1. Sc3ZnAl3Ge2 (scandium zinc aluminum germanide) [#157], neutral Ge vacancy, supercell size: 27 atoms: HSE06 hybrid DFT density of states within about 0.4 eV of the Fermi energy 0.409 states/eV per atom
2. La4BiTe7 [P-4m2], neutral Te vacancy (site 5 of 5), 24-atom cell: r2SCAN meta-GGA density of states within about 0.4 eV of the Fermi energy 0.296 states/eV per atom
3. V7Ir [I4/mmm], neutral V-on-Ir antisite, 32-atom cell: r2SCAN meta-GGA average outward movement of the atoms coordinating the defect site -0.016 Å, largest host-atom relaxation distance 0.025 Å
4. LuWO4Cl [#2], neutral W vacancy, supercell size: 28 atoms: r2SCAN meta-GGA net μ_spin per cell 4 μ_B, largest local spin magnetic moment μ_spin 0.907 μ_B
5. K2HfPoO6 [Fm-3m], Zr substituting for Hf, 1 in 4: HSE06 hybrid DFT (remark: doubtful) theoretical maximum gap around the Fermi energy 2.307 eV
6. HfZrN2 (hafnium zirconium nitride) [#12]: r2SCAN+rVV10 (remark: doubtful: it includes the strain energy of another functional's geometry) formation energy -2.04 eV/atom
7. Fe11Si5 (iron silicide) [#221], Mo substituting for Fe (next to 3 Fe and 5 Si), 1-in-22 replacement: HSE06 hybrid DFT (remark: doubtful: the cells may differ in a second way, such as a distortion that only some of them made, so their differences needn't come from the stated change) substitution energy -0.46 eV
8. intermetallic Mn2IrPtSn2 [#115]: PET-OMat-S (machine-learned potential) Debye characteristic temperature from elastic data 188.1 K
9. MnRu2As [Fm-3m], (110) surface, 8.4 Å film: r2SCAN meta-GGA surface energy 1.49 J m-2
10. intermetallic Lu2Cu2In (100) surface [#127], film 7.2 angstroms in thickness: GGA-PBEsol (remark: doubtful) density of states within about 0.2 eV of the Fermi energy 0.824 states/eV per atom
11. RbTlI2 (rubidium thallium iodide) [#160], (11-20) surface, film 12.3 angstroms in thickness: GGA-PBEsol surface energy 0.15 J m-2
12. intermetallic TiVAl2, (100) surface slab, approximately 8 Å in thickness, {110}-oriented in the parent tetragonal frame, indium in place of the outermost aluminum: r2SCAN meta-GGA (remark: doubtful) magnetization M 0.09 μB/atom
13. hafnium digermanide, (100) surface slab, approximately 8 Å thick, with Si on the outermost Ge sites: GGA-PBEsol vacuum work function 4.57 eV
14. ZrPt2Se5Te [#8], isolated sheet, 3-layer: HSE06+D3 cleavage energy 0.29 J m-2
15. TiCoSi (titanium cobalt silicide) [#189], Hf substituting for Ti, 1-in-9 replacement: BLYP (remark: doubtful: the average over energy may be far from the value at the Fermi level itself, and can even change the other way) density of states within about 0.4 eV of the Fermi energy 0.706 states/eV per atom
16. InGa3P3Sb (11-20) surface [#156], film 4.0 angstroms in thickness: r2SCAN meta-GGA surface energy 0.48 J m-2